Computed values

Compound; Space group; System; Theory; Remark; Result
zinc-blende GeSi; -; Ca_Si, ordered model, charge -2, Ca relaxed off the site, no free-carrier scattering, 1e20 defects/cm³, 300 K, relaxation-time approximation; PBEsol (partly with r2SCAN force constants) + T-matrix and Boltzmann transport; "the same calculation in r2SCAN missed its lab check on dopants that give free carriers; from a small supercell, whose images affect the defect strongly; the real, disordered material conducts heat much less well; rough, as an atom is too loosely held to be harmonic"; "phonon frequency (below which 50% of the heat is carried) 1.0 THz; phonon mean free path (below which 50% of the heat is carried) 910 nm"
α-As₂Te₃; -; Znᵢ; r2SCAN+rVV10 with HSE06 band edges; "a lower state may be missing; such peaks were too low in GaN; this method missed its lab check on levels"; emission peak if radiative (electron capture at charge +1) 0.29 eV
third transition state in the aqueous oxidation of the Si-Si bond of Si(OH)-Si at a corner of a ten-atom cage cut from silicon and capped with H, as on a (111) face (a cluster model of silicon) by H2O2; -; "3 further explicit waters, etchant at 1 mol/L, multistep oxidation; at this point: Si-O forms, Si-Si breaks, O-O breaks and 2 H transfers"; B3LYP-D4/C-PCM; -; "Si-Si distance (bond to the leaving group) 2.485 Å; magnitude of the imaginary frequency 191 cm-1"
gas-phase reaction Hf(CH3O)(MeCp)2(CH3) + C6H5OH → Hf(OC6H5)(CH3O)(MeCp)2 + CH4; -; "second reactant: a molecular model of a phenolic hydroxyl; surface modeled: an oxidised carbon mask, or a resist"; PW6B95-D3(BJ)//ωB97X-D3(BJ); not checked against measurements; reaction enthalpy at 298 K -178.9 kJ/mol
reaction Ni(iPr-amd)2* → Ni(CH3CH(CH2)NC(CH3)NCH(CH3)CH3)(iPr-amd)* + H* on Al/Ni-terminated NiAl(110) precovered with 7.3 CH3 per nm²; -; 1.64 nm² cell, iPr-amd: N,N'-diisopropylacetamidinate; r2SCAN+rVV10//rev-vdW-DF2; the same calculation in rev-vdW-DF2 missed its lab check on clean surfaces' barriers; "activation barrier from the adsorbed reactant 1.81 eV; energy of the transition state relative to the gas-phase reactant 0.58 eV"
wurtzite AlN; P6₃mc, #186; P_N, charge +1, 1 unpaired electron, no free-carrier scattering, 1e20 defects/cm³, averaged over directions; PBEsol (partly with r2SCAN force constants) + T-matrix and Boltzmann transport; "the same calculation in r2SCAN missed its lab check on dopants that give free carriers; leaves out scattering by the defect's spin or reorientation; sensitive to a small gap between the defect's levels"; lattice thermal conductivity at 300 K (with only the defect's mass change) 266 W/(m K)
Si vacancy on Pt-terminated I4/mmm Pt2Si(101); -; ideal cut, lowest-energy termination; RPBE; "the same calculation in r2SCAN missed its lab check on pure metals' adatoms; a lower path may exist; this ideal face wouldn't be stable in equilibrium"; "migration barrier (along [010]) 1.86 eV; activation energy of diffusion, formation plus migration (along [010], stoichiometric crystal at 300 °C) 3.47 eV; migration barrier (across [010]) 2.03 eV; activation energy of diffusion, formation plus migration (across [010], stoichiometric crystal at 300 °C) 3.64 eV"
the gas-phase ion-pair formation e⁻ + AlH2(NiPr2) → AlH2⁻ + NiPr2⁺ (rearranged) + e⁻; -; -; r2SCAN-D4//ωB97X-D3(BJ); not checked against measurements; thermochemical threshold energy at 0 K 8.00 eV
an isolated pair of neutral I and Os atoms; -; lowest electronic state found; scalar-relativistic r2SCAN; -; "highest occupied orbital energy (0.4 Å apart) -2.80 eV; highest occupied orbital energy (0.45 Å apart) -5.65 eV; highest occupied orbital energy (0.5 Å apart) -6.31 eV; highest occupied orbital energy (0.6 Å apart) -1.90 eV; highest occupied orbital energy (0.7 Å apart) -3.13 eV; highest occupied orbital energy (0.8 Å apart) -3.81 eV"
amorphous InGaZnO4 (cooled at 270 K/ps); -; "O atom (bonded to 1 In, 1 Ga and 1 Zn; 3.84 Å from the defect) at an O vacancy holding one H (charge +1; as H on metal; the missing O was bonded to 2 In and 2 Zn; nearest metals In at 1.9 Å, In at 2.4 Å, Zn at 2.8 Å, Zn at 2.8 Å and Zn at 3.0 Å)"; r²SCAN; "not checked against measurements; a learned potential made the glass; without the cell's charged background, about 0.2 eV higher per unit of positive charge; with the core hole its sign may differ"; "initial-state O 1s binding-energy shift (relative to its element's mean in the defect-free film) 0.33 eV; initial-state O 1s binding-energy shift (relative to the same atom without the defect) 0.28 eV"
gas-phase reaction Ti(NHtBu)(OMe)3 → Ti(NH2)(OMe)3 + Me2C=CH2; -; -; ωB97M-V//PBE0-D3(BJ); not checked against measurements; "activation enthalpy at 298 K (one step) 289.8 kJ/mol; Gibbs energy of activation at 298 K and 1 bar (one step) 288 kJ/mol; Gibbs energy of activation at 500 K and 1 bar (one step) 287 kJ/mol; Gibbs energy of activation at 700 K and 1 bar (one step) 287 kJ/mol"
ZnO:Si (P6₃mc) with [Si] = 5.9×10²⁰ cm⁻³ (1.39% of Zn sites); -; periodic array of neutral dopants, at the undoped r2SCAN lattice, no spin-orbit coupling; TASK on r2SCAN geometries; not checked against measurements; "shift of the valence band edge on doping (aligned at the host's cores) -0.011 eV; spectral weight kept by the valence band edge 92 %; share of the valence band edge on Si 0.0 %; shift of the conduction band edge on doping (aligned at the host's cores) -0.105 eV; spectral weight kept by the conduction band edge 98 %; share of the conduction band edge on Si 0.5 %"
β-Si₃N₄(0001) surface with OH and NH densities of 6.0 and 6.0 nm⁻², respectively; -; "tricarbonyl(trimethylenemethane)ruthenium adsorbed on a full inhibitor layer of bis(dimethylamino)dimethylsilane (bound by SiMe2(NMe2)2 + H* → SiC4H12N* + C2H7N; 2.0 per nm²), less one molecule per cell,, 1.50 nm² cell, gas at 10 Pa"; transition-state theory on optB88-vdW//r2SCAN+rVV10; "not checked against measurements; the slab has a lower form; with estimated vibrations"; log10 of the equilibrium fractional coverage by the intact molecule, ignoring reactions (250 °C) -5.6
polar orthorhombic HfO₂ (space group 29) with cation-site Gd at 6.25% and compensating O vacancies on 1.56% of the O sublattice; -; (111) film at -2% biaxial strain, one quasi-random Hf30Gd2O63 cell, single domain, axis 1 the long one and 3 along the polarization as counted from fluorite; LDA; not checked against measurements; "elastic constant C44 91 GPa; elastic constant C55 93 GPa; elastic constant C66 133 GPa"
an adlayer of atomic Cl on Al-terminated RuAl(100); -; 1.07 nm² cell; optB88-vdW//rev-vdW-DF2; not checked against measurements; mean formation energy per adsorbate (11.2 per nm², against Cl2(g)) -2.03 eV
[Pb(C₂H₇NO)(H₂O)₄]²⁺ complex in water; -; "distorted pentagonal pyramidal, singlet, ligand bound by 1 alcohol OH and 1 amine N, protonated at coordinated alcohol O; ligand, in any protonation state: ethanolamine"; B3LYP-D4/C-PCM with no outer waters; -; highest harmonic wavenumber 3839 cm-1